| Compound | Case | Method | Remark | Result |
|---|---|---|---|---|
| amorphous mixed oxide of indium, gallium and zinc in the atomic proportions 3:1:1 | In atom (bonded to 6 O at 2.12 to 2.34 Å), defect-free, melt-quenched sample 5 | HSE06 on r2SCAN geometries | such values missed their lab check, which had only other elements; a learned potential made the glass | ¹¹⁵In NMR quadrupolar coupling parameter C_Q -115 MHz |
| amorphous indium zinc oxide with an atomic In:Zn ratio of 5:1 | In atom (bonded to 5 O at 2.08 to 2.18 Å), defect-free, melt-quenched sample 6 | HSE06 on r2SCAN geometries | such values missed their lab check, which had only other elements; a learned potential made the glass | ¹¹⁵In NMR quadrupolar coupling parameter C_Q 225 MHz |
| amorphous indium zinc oxide with an atomic In:Zn ratio of 1:2 | In atom (bonded to 4 O and 1 H; to 5 O without the defect; 1.83 Å from the defect) at interstitial H (charge -1; as H on metal; nearest metals Zn at 1.6 Å, In at 1.8 Å, Zn at 2.3 Å, Zn at 3.3 Å and In at 3.4 Å) | LAK on r2SCAN geometries | such values missed their lab check, which had only other elements; a learned potential made the glass; usually not the lowest form at this charge | ¹¹⁵In NMR quadrupolar coupling parameter C_Q -196 MHz |
| amorphous In-Ga oxide (In:Ga = 2:1) | In atom (bonded to 6 O at 2.12 to 2.36 Å) (the lower in coupling of 2 such), defect-free, quenched sample 3 | HSE06 on r2SCAN geometries | such values missed their lab check, which had only other elements; a learned potential made the glass; the sign means little, as η is near 1 | ¹¹⁵In NMR quadrupolar coupling parameter C_Q -189 MHz |
| a-InGaZnO4 | In atom (bonded to 5 O; to 6 O without the defect; 2.44 Å from the defect) at an O vacancy holding one H (charge -1; as H on metal; the missing O was bonded to 1 In, 1 Ga and 1 Zn; nearest metals Ga at 1.7 Å, Zn at 1.7 Å, In at 2.4 Å, Ga at 2.6 Å and In at 2.9 Å) | HSE06 on r2SCAN geometries | such values missed their lab check, which had only other elements; a learned potential made the glass; it may ionize in a larger cell; metals trap two of the electrons, and in HSE06 such forms are almost never as stable as charge +1 | ¹¹⁵In NMR quadrupolar coupling parameter C_Q 280 MHz |
| amorphous indium gallium oxide with an atomic In:Ga ratio of 1:2 | In atom (bonded to 5 O at 2.06 to 2.32 Å), defect-free, melt-quenched sample 3 | r2SCAN | such values missed their lab check, which had only other elements; a learned potential made the glass | ¹¹⁵In NMR quadrupolar coupling parameter C_Q -130 MHz; EFG tensor asymmetry 0.89 |
| amorphous In-Ga-Zn oxide (In:Ga:Zn = 2:3:1) | In atom (bonded to 6 O; 3.92 Å from the defect) at an O vacancy holding one H (charge -1; as H on metal; the missing O was bonded to 1 In, 1 Ga and 2 Zn; nearest metals Zn at 1.8 Å, Zn at 1.9 Å, Ga at 2.1 Å, In at 2.4 Å and In at 3.4 Å) | LAK on r2SCAN geometries | such values missed their lab check, which had only other elements; a learned potential made the glass; metals trap two of the electrons, and in HSE06 such forms are almost never as stable as charge +1; the sign means little, as η is near 1 | ¹¹⁵In NMR quadrupolar coupling parameter C_Q -282 MHz |
| amorphous mixed oxide of indium, gallium and zinc in the atomic proportions 1:2:1 | In atom (bonded to 5 O; to 6 O without the defect; 2.31 Å from the defect) at an O vacancy holding one H (charge +1; as H on metal; the missing O was bonded to 2 In and 1 Ga; nearest metals Ga at 1.9 Å, In at 2.3 Å, In at 2.3 Å, Zn at 3.0 Å and In at 3.7 Å) | LAK on r2SCAN geometries | such values missed their lab check, which had only other elements; a learned potential made the glass | ¹¹⁵In NMR quadrupolar coupling parameter C_Q 87 MHz |
| amorphous indium gallium oxide with an atomic In:Ga ratio of 1:1 | In atom (bonded to 6 O; 2.49 Å from the defect) at interstitial H (charge -1; as a hydroxyl; nearest metals In at 2.5 Å, In at 2.5 Å, In at 2.6 Å, In at 2.8 Å and Ga at 3.0 Å) | r2SCAN | such values missed their lab check, which had only other elements; a learned potential made the glass; metals trap two of the electrons, and in HSE06 such forms are almost never as stable as charge +1; includes a lasting rearrangement of the glass | ¹¹⁵In NMR quadrupolar coupling parameter C_Q -228 MHz; EFG tensor asymmetry 0.77 |
| amorphous mixed oxide of indium, gallium and zinc in the atomic proportions 2:1:2 | In atom (bonded to 6 O at 2.13 to 2.28 Å), defect-free, melt-quenched sample 6 | r2SCAN | such values missed their lab check, which had only other elements; a learned potential made the glass | ¹¹⁵In NMR quadrupolar coupling parameter C_Q -101 MHz; EFG tensor asymmetry 0.48 |
| amorphous In-Ga-Zn oxide (In:Ga:Zn = 10:1:1) | In atom (bonded to 5 O; to 6 O without the defect; 2.32 Å from the defect) at an O vacancy with one H 2.6 Å away (charge -1; as H on metal; the missing O was bonded to 3 In; the metals nearest to the vacant site are In at 1.9 Å, In at 2.2 Å, In at 2.3 Å, In at 2.9 Å and Zn at 3.2 Å) | r2SCAN | such values missed their lab check, which had only other elements; a learned potential made the glass; it may ionize in a larger cell; metals trap two of the electrons, and in HSE06 such forms are almost never as stable as charge +1 | ¹¹⁵In NMR quadrupolar coupling parameter C_Q -207 MHz; EFG tensor asymmetry 0.46 |
| amorphous indium zinc oxide with an atomic In:Zn ratio of 2:1 | In atom (bonded to 6 O; 3.94 Å from the defect) at an O vacancy holding one H (charge +1; as H on metal; the missing O was bonded to 3 In and 1 Zn; nearest metals In at 2.1 Å, In at 2.2 Å, In at 2.5 Å, Zn at 2.7 Å and In at 3.6 Å) | LAK on r2SCAN geometries | such values missed their lab check, which had only other elements; a learned potential made the glass; includes a lasting rearrangement of the glass | ¹¹⁵In NMR quadrupolar coupling parameter C_Q 177 MHz |
| amorphous In-Ga-Zn oxide (In:Ga:Zn = 2:1:1) | In atom (bonded to 6 O; 3.29 Å from the defect) at an O vacancy (charge +2; the missing O was bonded to 3 In and 1 Ga; nearest metals In at 2.2 Å, In at 2.3 Å, Ga at 2.4 Å, In at 2.5 Å and In at 3.3 Å) | r2SCAN | such values missed their lab check, which had only other elements; a learned potential made the glass; the sign means little, as η is near 1 | ¹¹⁵In NMR quadrupolar coupling parameter C_Q 171 MHz; EFG tensor asymmetry 0.90 |
| amorphous mixed oxide of indium, gallium and zinc in the atomic proportions 2:1:3 | In atom (bonded to 5 O; 3.08 Å from the defect) (the higher in coupling of 2 such) at an O vacancy with one H 3.6 Å away (charge -1; as H on metal; the missing O was bonded to 1 In, 2 Ga and 1 Zn; the metals nearest to the vacant site are Ga at 1.3 Å, In at 1.7 Å, Zn at 2.7 Å, Ga at 3.1 Å and Zn at 3.3 Å) | LAK on r2SCAN geometries | such values missed their lab check, which had only other elements; a learned potential made the glass; metals trap two of the electrons, and in HSE06 such forms are almost never as stable as charge +1 | ¹¹⁵In NMR quadrupolar coupling parameter C_Q 182 MHz |
| amorphous In-Ga-Zn oxide (In:Ga:Zn = 1:1:2) | In atom (bonded to 5 O; to 6 O without the defect; 2.77 Å from the defect) at an O vacancy (charge +2; the missing O was bonded to 2 In, 1 Ga and 1 Zn; nearest metals In at 2.3 Å, Zn at 2.5 Å, Ga at 2.8 Å, In at 2.8 Å and Ga at 3.0 Å) | HSE06 on r2SCAN geometries | such values missed their lab check, which had only other elements; a learned potential made the glass | ¹¹⁵In NMR quadrupolar coupling parameter C_Q 388 MHz |
| amorphous indium zinc oxide with an atomic In:Zn ratio of 1:5 | In atom (bonded to 5 O; 2.98 Å from the defect) at an O vacancy (charge 0; the missing O was bonded to 4 Zn; nearest metals Zn at 1.6 Å, Zn at 1.7 Å, Zn at 1.8 Å, Zn at 2.5 Å and In at 3.0 Å) | HSE06 on r2SCAN geometries | such values missed their lab check, which had only other elements; a learned potential made the glass; it may ionize in a larger cell | ¹¹⁵In NMR quadrupolar coupling parameter C_Q -276 MHz |
| a-In2O3 | In atom (with a share of the trapped electrons; neighbours O at 2.15, 2.15, 2.18, 2.21 and 2.45 Å; nearest metal In at 2.86 Å; 2.67 Å from the defect) at interstitial H (charge -1; as a hydroxyl; nearest metals In at 2.4 Å, In at 2.5 Å, In at 2.7 Å, In at 2.9 Å and In at 2.9 Å) | LAK on r2SCAN geometries | such values missed their lab check, which had only other elements; a learned potential made the glass; it may ionize in a larger cell; metals trap two of the electrons, and in HSE06 such forms are almost never as stable as charge +1; includes a lasting rearrangement of the glass | ¹¹⁵In NMR quadrupolar coupling parameter C_Q 225 MHz; EFG tensor asymmetry 0.23 |
| amorphous mixed oxide of indium, gallium and zinc in the atomic proportions 4:1:1 | In atom (bonded to 6 O at 2.07 to 2.51 Å), defect-free, melt-quenched sample 7 | HSE06 on r2SCAN geometries | such values missed their lab check, which had only other elements; a learned potential made the glass; the sign means little, as η is near 1 | ¹¹⁵In NMR quadrupolar coupling parameter C_Q 98 MHz |
| amorphous mixed oxide of indium, gallium and zinc in the atomic proportions 3:2:1 | In atom (bonded to 5 O at 2.08 to 2.18 Å), defect-free, melt-quenched sample 6 | r2SCAN | such values missed their lab check, which had only other elements; a learned potential made the glass | ¹¹⁵In NMR quadrupolar coupling parameter C_Q -94 MHz; EFG tensor asymmetry 0.70 |
| amorphous mixed oxide of indium, gallium and zinc in the atomic proportions 5:1:6 | In atom (bonded to 6 O; 3.74 Å from the defect) at an O vacancy holding one H (charge -1; as H on metal; the missing O was bonded to 4 In; nearest metals In at 1.5 Å, In at 2.1 Å, In at 2.2 Å, In at 2.5 Å and Zn at 3.7 Å) | r2SCAN | such values missed their lab check, which had only other elements; a learned potential made the glass; it may ionize in a larger cell; metals trap two of the electrons, and in HSE06 such forms are almost never as stable as charge +1 | ¹¹⁵In NMR quadrupolar coupling parameter C_Q 258 MHz; EFG tensor asymmetry 0.69 |
| amorphous indium gallium oxide with an atomic In:Ga ratio of 3:1 | In atom (bonded to 5 O at 2.05 to 2.18 Å), defect-free, melt-quenched sample 5 | r2SCAN | such values missed their lab check, which had only other elements; a learned potential made the glass; the sign means little, as η is near 1 | ¹¹⁵In NMR quadrupolar coupling parameter C_Q 114 MHz; EFG tensor asymmetry 0.99 |
| amorphous mixed oxide of indium, gallium and zinc in the atomic proportions 5:1:3 | In atom (bonded to 5 O; 3.66 Å from the defect) at an O vacancy holding two H (charge +2; as one H on metal and a hydroxyl; the missing O was bonded to 2 In and 2 Zn; nearest metals In at 1.9 Å, Zn at 2.1 Å, Zn at 2.2 Å, In at 2.6 Å and Zn at 3.7 Å) | HSE06 on r2SCAN geometries | such values missed their lab check, which had only other elements; a learned potential made the glass | ¹¹⁵In NMR quadrupolar coupling parameter C_Q -151 MHz |
| amorphous mixed oxide of indium, gallium and zinc in the atomic proportions 1:4:1 | In atom (with a share of the trapped electrons; neighbours O at 2.09, 2.14, 2.31 and 2.47 Å; nearest metal Ga at 2.91 Å; 2.96 Å from the defect) at interstitial H (charge -1; as a hydroxyl; nearest metals Ga at 2.4 Å, In at 2.4 Å, Ga at 2.5 Å, Zn at 2.6 Å and Ga at 2.7 Å) | r2SCAN | such values missed their lab check, which had only other elements; a learned potential made the glass; metals trap two of the electrons, and in HSE06 such forms are almost never as stable as charge +1 | ¹¹⁵In NMR quadrupolar coupling parameter C_Q 229 MHz; EFG tensor asymmetry 0.37 |
| amorphous mixed oxide of indium, gallium and zinc in the atomic proportions 3:1:2 | In atom (bonded to 6 O; 2.48 Å from the defect) at interstitial H (charge -1; as a hydroxyl; nearest metals In at 2.5 Å, In at 2.6 Å, Zn at 2.6 Å, Zn at 2.7 Å and Zn at 2.7 Å) | LAK on r2SCAN geometries | such values missed their lab check, which had only other elements; a learned potential made the glass; metals trap two of the electrons, and in HSE06 such forms are almost never as stable as charge +1; includes a lasting rearrangement of the glass | ¹¹⁵In NMR quadrupolar coupling parameter C_Q -226 MHz |
| amorphous indium zinc oxide with an atomic In:Zn ratio of 1:1 | In atom (bonded to 5 O; to 6 O without the defect; 2.27 Å from the defect) at an O vacancy holding one H (charge +1; as H on metal; the missing O was bonded to 3 In and 1 Zn; nearest metals Zn at 1.8 Å, In at 2.2 Å, In at 2.3 Å, In at 2.8 Å and In at 2.9 Å) | r2SCAN | such values missed their lab check, which had only other elements; a learned potential made the glass | ¹¹⁵In NMR quadrupolar coupling parameter C_Q -158 MHz; EFG tensor asymmetry 0.60 |